Task: estimate the r2SCAN+rVV10 result for orthorhombic SrTiNF3 (space group Cmc21).
Answer: V/N 13 Å3/atom